First-principles data

| compound | space group | theory | elastic shear modulus [GPa] | elastic modulus [GPa] |
|---|---|---|---|---|
| brucite-type cadmium(II) hydroxide | - | r²SCAN+rVV10 | 27 | 69 |
| MoSi2-type Ti2Zn | I4/mmm | r2SCAN | 60 | 154 |
| In12OsV3O28 | Imm2, #44 | r2SCAN | 68 | 180 |
| Ag2SiTe2Se | Cmc2_1, #36 | r²SCAN+rVV10 | 13 | 36 |